DFT results

[r2SCAN+rVV10] V₅RuSi₂ in P-4m2, no. 115, neutral vacant vanadium site (site 2 of 2), 32-atom supercell: density of electronic states g(E) within roughly 0.4 eV on either side of the Fermi level = 0.650 states/eV per atom
[PBEsol+SOC] NiPtBi2O8 in P2/m: density of electronic states g(E) within roughly 0.4 eV on either side of the Fermi level = 0.317 states/eV per atom, maximum site-projected spin moment = 1.166 μB, largest orbital moment magnitude on any atom = 0.179 μB
[OFR2] Mg₁₃Ag₂ in P-1, no. 2, Cd-for-Ag substitution, substituted fraction x = 1/6: density of electronic states g(E) within roughly 0.4 eV on either side of the Fermi level = 0.360 states/eV per atom
[r2SCAN+rVV10] WMoRu5Co in Amm2: density of electronic states g(E) within roughly 0.4 eV on either side of the Fermi level = 0.868 states/eV per atom